Computed values

compound, symmetry, functional, bulk modulus K [GPa]
TaTiW2Co8, No. 156, PET-OMat-S (machine-learned potential), 218